Computed values

strontium copper zinc oxide (Sr2CuZnO4) in P4/mmm, no. 123, +2% biaxial strain in the (001) plane; CHGNet 0.3.0 (machine-learned potential); V/N 16.5 A^3/atom
tungsten niobium antimonide (W2NbSb) in P42/mmc, no. 131, on the lattice of Ta2NbSb; DFT (r2SCAN); calculated E_gap 0.00 eV
In3N2P in P3m1, no. 156, +1% uniaxial strain along [11-20]; SevenNet-0 (machine-learned potential); V/N 19.2 A^3/atom
AlBN2 in Pmc21, no. 26, -2.4% biaxial strain in the (100) plane; DFT (r2SCAN); strain energy per atom 20.96 meV atom⁻¹; average in-plane stress (σxx + σyy)/2 (tensile > 0) -17.34 GPa
NiSiO3 in R-3, no. 148, -2.25% uniaxial strain along [0001]; TASK; net magnetization 0.40 Bohr magnetons per atom
Al5B2P2N5 in R3m, no. 160; hybrid DFT (HSE06); V/N 10.9 A^3/atom
Li4OBr2 in I4/mmm, +1.5% uniaxial strain along [110]; LAK; strain energy per atom 0.637 meV atom⁻¹; uniaxial tensile stress (negative in compression) 0.907 GPa
PtNi4Al5 in P4/mmm; rSCAN; V/N 12.2 A^3/atom
SnSbAsO6 in P312, no. 149; SOGGA; direction-averaged hole mass mh (harmonic mean) 0.553 m_e; Hill shear modulus 47.42 GPa; Hill-averaged Young's modulus 124.9 GPa; elastic stiffness coefficient c11 248.3 GPa; elastic stiffness coefficient c12 125.0 GPa
strontium mercury fluoride (SrHgF4) in P4/nmm, no. 129, 2 + 2 superlattice; DFT (PBEsol); Hill shear modulus 10.30 GPa; Hill-averaged Young's modulus 29.70 GPa; Voigt-Reuss-Hill Poisson ratio ν_VRH 0.443
Ti2Zr2BiSb in Cmcm; DFT (PBEsol); ΔHf -0.37 eV atom⁻¹
LuSbO4 in P2/c, no. 13, on the lattice of LuBiO4; hybrid DFT (HSE06) (remark: without LO-TO splitting); top zone-centre optical mode 721 cm^-1